First-principles data

rigid-ion Morse (force field) run on Mg4Zn3O7 (space group Cm) (remark: without LO-TO splitting) finished: highest zone-center phonon frequency = 683 cm-1
PET-MAD-S 1.6 (machine-learned potential) run on Rb₂Li₂AsBr (space group No. 160) (remark: without LO-TO splitting) finished: highest zone-center phonon frequency = 364 cm-1